Compound & Space group & Method & Vzz at the Sb nucleus [×10²¹ V/m²] & η of the EFG at Sb & Magnitude of the Sb quadrupole coupling constant [MHz] & Highest-frequency Sb NQR line [MHz] & Vzz at the I nucleus [×10²¹ V/m²] & η of the EFG at I \\
\hline
SbI2Cl & Imm2 & r2SCAN+rVV10 & 0.84 & 0.87 & 11.0 & 2.98 & -42.3 & 0.00 \\